According to PBEsol, O2Sn (I4/m) has an a of 10.66 Å, a c of 3.191 Å, a mass density of 5.521 g/cc, a nearest-neighbor distance averaged over all atoms of 2.058 Å and a minimum nearest-neighbour distance of 2.048 Å. Experimentally, O2Sn (P42/mnm) has a density of 7 g/cm³ (288 to 298 K).
According to MACE-MPA-0 (machine-learned potential), Ca2NbO6Ti (P4/mmm) has an ω_max(Γ) of the simulation cell of 610.9 cm^-1.
At the LDA level, neutral Se on the Te site in SeTeW (P-6m2) (24-atom cell, chemical potentials of the pure elements) (remark: doubtful: it includes the strain energy of another functional's geometry) shows an E_f of -0.8 eV.
According to rSCAN, the (100) surface plane of ordered RuGe0.5Si0.5 (P21) (thickness t = 9.5 Å) has a work function Φ of 4.7 eV.
According to LDA, antiperovskite InNSc3 has a DOS within ~0.4 eV of EF of 0.461 states/eV per atom.
According to PET-OMAD-S (machine-learned potential), ordered Mg0.75Zn0.25Se (Cmmm) has a V/N of 20 Å^3/atom.
According to HSE06@PBE, the (100) surface plane of ordered Ga0.2Al0.8As (Imm2) (thickness t = 8.1 Å) has a calculated smallest direct gap of 1.842 eV.
According to PBEsol, Ge4Hf4ScSi4Zr3 (Cm) has a V/N of 18 Å^3/atom.
At the PBEsol level, the (010) surface of TaW2Mo (Cmm2) (9.0 Å film) shows a DOS within ~0.2 eV of EF of 0.700 states/eV per atom.
According to PBEsol, a two-dimensional crystal of ordered WS1.5Se0.5 (Cm) (layer number N = 1) (remark: doubtful) has an IP of 5.6 eV.
According to PBEsol, the (111) surface plane of antifluorite Li2Se (Fm-3m) (thickness t = 6.9 Å) has an IP of 4.6 eV.
At the LAK level, Cs3SbAsI9 (P3m1) shows a conduction-band effective mass of 0.27 mₑ.